First-principles data

Cl on O's site in amorphous In-Ga-Zn oxide (In:Ga:Zn = 1:4:1), mean over sites | HISS (remark: a learned potential made the glass; not checked against measurements; some of its traps are shallow in r2SCAN, and may ionise in a larger cell) | trap depth E$_c$ − E$_t$ (+1/-1) -0.25 eV
H_i in a-SnO$_2$, 156-atom supercell, sample 5 | HISS (remark: a learned potential made the glass; not checked against measurements) | position of the (+1/-1) defect level below the bottom of the conduction band (energetically most favourable site for each charge, hydride centres only at -1) -1.01 eV | E$_{CBM}$ − ε(+1/-1), each charge state in its own ground-state site -0.34 eV
tetragonal lead titanium oxide, H$_\text{i}$ defect | DD-RSH-CAM (remark: a lower state may be missing; this method missed its lab check) | trap depth E$_c$ − E$_t$ (0/-1) 0.21 eV
V_O in a-In-Si-O (In:Si = 14:1), O site adjacent to 4 × In, average of 11 such sites | HSE06 hybrid DFT (remark: a learned potential made the glass; not checked against measurements; the RPA puts such levels lower in energy; leaves out sites that trap nothing; some of its traps are shallow in r2SCAN, and may ionise in a larger cell) | trap depth E$_c$ − E$_t$ (+2/0) -0.66 eV | E$_{CBM}$ − ε(+2/0), with any energy-lowering hop made in each charge state -0.74 eV
F_O defect in a-In-Ga-Zn-O with a cation ratio of In:Ga:Zn = 1:3:2, site: O, original bonds: O–Ga 1.86 Å, O–Ga 1.89 Å, O–In 2.19 Å | HSE06 (relaxed in HSE06) (remark: a learned potential made the glass; not checked against measurements; one site in one model; one of its charges may have a lower form; includes a lasting rearrangement of the glass) | trap depth E$_c$ − E$_t$ (+1/-1) -0.25 eV
V_O in a-In-Si-O (In:Si = 5:1), O site adjacent to 4 × In, average of 5 such sites | HSE06 hybrid DFT (remark: a learned potential made the glass; not checked against measurements; the RPA puts such levels lower in energy; leaves out sites that trap nothing; some of its traps are shallow in r2SCAN, and may ionise in a larger cell) | +2/0 thermodynamic charge-state transition level below the conduction band minimum, one site for both charges 0.10 eV
2H-molybdenum(IV) sulfide in No. 194, Co$_\text{i}$ defect | HSE06 hybrid DFT (remark: a lower state may be missing; less sure for a partly filled d or f shell; this method missed its lab check) | trap depth E$_c$ − E$_t$ (+1/0) 0.28 eV
Cl on N's site beside a vacancy of N in free-standing monolayer h-BN | r2SCAN+rVV10 (remark: the conduction band edge is a weakly bound state; such values missed their lab check) | trap depth E$_c$ − E$_t$ (+2/+1) 7.04 eV | trap depth E$_c$ − E$_t$ (+1/0) 4.41 eV | trap depth E$_c$ − E$_t$ (0/-1) 2.04 eV
substitutional F on the O site in amorphous Ga-Zn-O (Ga:Zn = 1:1), O site, originally CN = 4 with r(Ga–O) = 1.92, 1.96 Å and r(Zn–O) = 2.00, 2.21 Å | HISS (remark: a learned potential made the glass; not checked against measurements; one site in one model) | trap depth E$_c$ − E$_t$ (+1/-1) 0.02 eV
fluorine-on-oxygen substitutional defect in InGaZnO$_4$ (amorphous, low density, 5.24 g/cm³), O site with Ga–O = 1.87 Å and In–O = 2.11, 2.15 Å before defect formation | HISS (remark: a learned potential made the glass; not checked against measurements; one site in one model; one of its charges may have a lower form; it settled at another place or with other bonds; in a larger cell the conduction band may take its electrons) | trap depth E$_c$ − E$_t$ (+1/-1) -0.55 eV
interstitial O in amorphous Ga-Zn oxide (Ga:Zn = 1:2), mean over sites | HISS (remark: a learned potential made the glass; not checked against measurements, and a related check on crystals missed) | trap depth E$_c$ − E$_t$ (0/-2) 1.74 eV | trap level E$_t$ − E$_v$ (0/-2) 1.93 eV
amorphous indium gallium zinc oxide (In:Ga:Zn = 1:1:2 in atomic ratio) with interstitial oxygen, site whose relaxed q = 0 state is a peroxy group, bonds in Å: first O to Ga 1.93 and Zn 2.04, second O to Ga 1.89 and Zn 1.97 | HISS (remark: a learned potential made the glass; not checked against measurements, and a related check on crystals missed; one site in one model; includes a lasting rearrangement of the glass) | trap depth E$_c$ − E$_t$ (0/-2) 1.81 eV | trap level E$_t$ − E$_v$ (0/-2) 1.54 eV
O_i in a-Ga$_2$O$_3$, site where the defect resides as a peroxide in charge state 0, first O coordinated by Ga (1.93, 1.95 Å), second O by Ga (1.93 Å) | DD-PBE0 (remark: a learned potential made the glass; not checked against measurements, and a related check on crystals missed; one site in one model; includes a lasting rearrangement of the glass) | trap depth E$_c$ − E$_t$ (0/-2) 2.17 eV | trap level E$_t$ − E$_v$ (0/-2) 2.80 eV
(O$_2$)_i in a-GaZnO (Ga:Zn = 5:1), void-adjacent site where it sits as triplet O$_2$ in charge state 0, neither O bonded to a metal | HSE06 (relaxed in HSE06) (remark: a learned potential made the glass; not checked against measurements, and a related check on crystals missed; one site in one model) | trap depth E$_c$ − E$_t$ (0/-2) 1.21 eV | trap depth E$_c$ − E$_t$ (0/-1) 1.54 eV
substitutional N on the O site in amorphous In-Zn-O (In:Zn = 5:1), average over sites | r2SCAN meta-GGA (remark: a learned potential made the glass; not checked against measurements, and a related check on crystals missed; a single hole may be bound too weakly) | trap depth E$_c$ − E$_t$ (+1/0) 0.10 eV | trap depth E$_c$ − E$_t$ (0/-1) -0.04 eV
O at an interstitial site in amorphous In-Ga oxide (In:Ga = 1:5 at. ratio), at a site where it relaxes in charge state 0 to a peroxide ion, with O–Ga bonds of 2.00 and 2.09 Å on one O and 1.87 and 1.99 Å on the other | HISS (remark: a learned potential made the glass; not checked against measurements, and a related check on crystals missed; a single hole may be bound too weakly; one site in one model) | trap depth E$_c$ − E$_t$ (-1/-2) 2.54 eV | trap level E$_t$ − E$_v$ (-1/-2) 1.64 eV
an O vacancy in amorphous In-Ga-Mg oxide (In:Ga:Mg = 1:1:1), mean over sites | HSE06 (relaxed in HSE06) (remark: a learned potential made the glass; not checked against measurements; the RPA puts such levels lower in energy; at some sites another trap is over 1 eV lower) | trap depth E$_c$ − E$_t$ (+2/0) 0.37 eV | E$_{CBM}$ − ε(+2/0), with any energy-lowering hop made in each charge state 0.25 eV | +2/0 thermodynamic charge-state transition level below the conduction band minimum, one site for both charges 0.50 eV
tetragonal barium titanium oxide, Si$_\text{i}$ defect | DD-RSH-CAM (remark: the perfect host is probably unstable at 0 K; a lower state may be missing; this method missed its lab check) | trap depth E$_c$ − E$_t$ (+4/+3) 0.04 eV